CoBr2, sheet, +2.4% uniaxial strain along a shortest lattice vector, other dimensions held / DFT (PBEsol) / average nearest-neighbor distance: 2.531 Å / vertical distance between the top and bottom atoms: 2.820 Å / minimum first-shell distance around Co: 2.531 Å / maximum distance from Co to its first-shell neighbors: 2.549 Å
α-sodium molybdate, +2% biaxial strain in (001), no Poisson relaxation / DFT (PBEsol) / calculated direct band gap: 4.426 eV; vs experimental value: unstrained Na2MoO4 (Fd-3m): optical gap = 4.57 eV (absorption edge from [F(R)hv]^2 plot, UV-Vis diffuse reflectance)
zinc silicate phase II, +1.5% equibiaxial strain in (001) / DFT (PBE) / CBM effective mass: 0.33 mₑ
Ba2CaS6W in I4/m, -1% equibiaxial strain in (001) / DFT (PBE) / calculated direct band gap: 0.576 eV